{"compound": "ZnCd2CaO4", "space_group": "Imma, orthorhombic", "method": "DFT-PBEsol", "shear modulus (VRH average) [GPa]": 28.93, "Young's modulus (Voigt–Reuss–Hill average) [GPa]": 80.64, "νH": 0.394, "polycrystalline longitudinal elastic wave velocity vl [km s⁻¹]": 4.976, "aggregate shear-wave velocity VS [km s⁻¹]": 2.083}
{"compound": "CaF2-type cobalt disilicide", "method": "PET-OMAD-S (machine-learned potential)", "shear modulus (VRH average) [GPa]": 83.91, "Young's modulus (Voigt–Reuss–Hill average) [GPa]": 220.1, "C11 [GPa]": 278.6, "C12 [GPa]": 152.8, "C44 [GPa]": 101.8, "νH": 0.312, "lab value": "Young's modulus 160 GPa, C11 225 GPa (single crystal, 298 K, ultrasonic), C12 138 GPa (single crystal, 298 K, ultrasonic), C44 84 GPa (single crystal, 298 K, ultrasonic)"}
{"compound": "ZrSnC2", "space_group": "P3m1", "method": "DFT-PBEsol", "shear modulus (VRH average) [GPa]": 54.11, "Young's modulus (Voigt–Reuss–Hill average) [GPa]": 143.4, "C11 [GPa]": 246.0, "C12 [GPa]": 114.3, "C13 [GPa]": 95.93}
{"compound": "WMg2O5", "space_group": "Cmcm, orthorhombic", "method": "SevenNet-0 (machine-learned potential)", "shear modulus (VRH average) [GPa]": 52.50, "Young's modulus (Voigt–Reuss–Hill average) [GPa]": 137.0, "νH": 0.305, "polycrystalline longitudinal elastic wave velocity vl [km s⁻¹]": 6.020, "aggregate shear-wave velocity VS [km s⁻¹]": 3.191, "θD^el [K]": 456.6}
{"compound": "Al3RhTi2", "space_group": "P3m1, trigonal", "method": "PET-OMAD-S (machine-learned potential)", "shear modulus (VRH average) [GPa]": 38.96, "Young's modulus (Voigt–Reuss–Hill average) [GPa]": 104.7, "C11 [GPa]": 159.1, "C12 [GPa]": 79.02, "C13 [GPa]": 73.21, "C33 [GPa]": 248.0}
{"compound": "Pt3Cu2La", "space_group": "Cmmm, orthorhombic", "method": "MACE-MPA-0 (machine-learned potential)", "shear modulus (VRH average) [GPa]": 53.16, "Young's modulus (Voigt–Reuss–Hill average) [GPa]": 142.3, "νH": 0.338, "polycrystalline longitudinal elastic wave velocity vl [km s⁻¹]": 4.043, "aggregate shear-wave velocity VS [km s⁻¹]": 2.000, "θD^el [K]": 256.3}
{"compound": "ZnV3Nb2", "space_group": "Amm2, orthorhombic", "method": "PET-OMAD-S (machine-learned potential)", "shear modulus (VRH average) [GPa]": 33.62, "Young's modulus (Voigt–Reuss–Hill average) [GPa]": 94.04, "max. Γ phonon freq. (computed cell) [cm^-1]": 265.6, "formation energy referenced to the Cmmm phases of V5Zn and Nb5Zn [meV per atom]": 34.64, "νH": 0.399, "polycrystalline longitudinal elastic wave velocity vl [km s⁻¹]": 5.114}
{"compound": "Al4NP3", "space_group": "P3m1, trigonal", "method": "MACE-MPA-0 (machine-learned potential)", "shear modulus (VRH average) [GPa]": 41.88, "Young's modulus (Voigt–Reuss–Hill average) [GPa]": 110.5, "C11 [GPa]": 150.1, "C12 [GPa]": 73.35, "C13 [GPa]": 67.02, "C33 [GPa]": 206.2}
{"compound": "CuSc2AsS2", "space_group": "I-4m2", "method": "PET-OMAD-S (machine-learned potential)", "shear modulus (VRH average) [GPa]": 8.46, "Young's modulus (Voigt–Reuss–Hill average) [GPa]": 24.40, "C11 [GPa]": 103.1, "C12 [GPa]": 58.48, "C13 [GPa]": 61.30, "C33 [GPa]": 74.35}
{"compound": "ordered Cd0.8Mg0.2Se0.4Te0.6", "space_group": "Imm2, orthorhombic", "method": "DFT-PBEsol", "shear modulus (VRH average) [GPa]": 13.81, "Young's modulus (Voigt–Reuss–Hill average) [GPa]": 37.49, "νH": 0.358, "polycrystalline longitudinal elastic wave velocity vl [km s⁻¹]": 3.412, "aggregate shear-wave velocity VS [km s⁻¹]": 1.606}
{"compound": "lithium hexafluoroantimonate", "space_group": "Fm-3m, cubic", "method": "PET-MAD-S 1.6 (machine-learned potential)", "shear modulus (VRH average) [GPa]": 17.65, "Young's modulus (Voigt–Reuss–Hill average) [GPa]": 45.33, "C11 [GPa]": 64.69, "C12 [GPa]": 20.10, "C44 [GPa]": 15.09, "νH": 0.284}
{"compound": "Sn3HgPb2S6", "space_group": "C2/m, monoclinic", "method": "DFT-PBEsol", "shear modulus (VRH average) [GPa]": 22.16, "Young's modulus (Voigt–Reuss–Hill average) [GPa]": 57.40, "νH": 0.295, "polycrystalline longitudinal elastic wave velocity vl [km s⁻¹]": 3.390, "aggregate shear-wave velocity VS [km s⁻¹]": 1.829, "θD^el [K]": 209.8}
{"compound": "AgRuO3", "space_group": "Pmmm, orthorhombic", "method": "MACE-MPA-0 (machine-learned potential)", "shear modulus (VRH average) [GPa]": 39.50, "Young's modulus (Voigt–Reuss–Hill average) [GPa]": 106.3, "νH": 0.345, "polycrystalline longitudinal elastic wave velocity vl [km s⁻¹]": 4.926, "aggregate shear-wave velocity VS [km s⁻¹]": 2.395, "θD^el [K]": 346.2}
{"compound": "Cd7S5Se2", "space_group": "R3m", "method": "Stillinger-Weber (force field)", "shear modulus (VRH average) [GPa]": 38.18, "Young's modulus (Voigt–Reuss–Hill average) [GPa]": 94.16, "C11 [GPa]": 112.5, "C12 [GPa]": 33.81, "C13 [GPa]": 30.12, "C33 [GPa]": 116.3}
{"compound": "CrMg2SO8", "space_group": "Amm2, orthorhombic", "method": "DFT-r2SCAN", "shear modulus (VRH average) [GPa]": 50.02, "Young's modulus (Voigt–Reuss–Hill average) [GPa]": 122.0, "max. Γ phonon freq. (computed cell) [cm^-1]": 1169, "formation energy referenced to the Cmcm phases of MgCrO4 and MgSO4 [meV per atom]": 10.80, "νH": 0.220, "polycrystalline longitudinal elastic wave velocity vl [km s⁻¹]": 6.661}
{"compound": "CuNiRuNb", "space_group": "Pmmm, orthorhombic", "method": "MACE-MPA-0 (machine-learned potential)", "shear modulus (VRH average) [GPa]": 93.30, "Young's modulus (Voigt–Reuss–Hill average) [GPa]": 246.9, "νH": 0.323, "polycrystalline longitudinal elastic wave velocity vl [km s⁻¹]": 6.077, "aggregate shear-wave velocity VS [km s⁻¹]": 3.106, "θD^el [K]": 434.3}